DFT results

MnO4 (space group P2/m), spins alternating (010) planes by rev-vdW-DF2 -> volume per atom 10 Å³/atom